Simulation summary

- a layer of atomic H on the Rh(100) surface, 15.5 H atoms/nm²: RPBE on rescaled rev-vdW-DF2 geometries (remark: the same calculation in rev-vdW-DF2 missed its lab check on pure metals) average adsorption energy per hydrogen atom relative to ½ H2(g), exothermic adsorption negative -0.32 eV